First-principles data

FeSe2(101) grown on CaCd2P2(10-11); r2SCAN+rVV10; ideal work of separation (W_sep) 0.542 J/m^2; shortest nearest-neighbour distance across the interface 2.74 angstrom; interfacial dipole 0.322 eV
Sm(0001) grown on YPt3(111); r2SCAN+rVV10; ideal work of separation (W_sep) 3.49 J/m^2; shortest nearest-neighbour distance across the interface 2.67 angstrom; junction contact potential -1.12 eV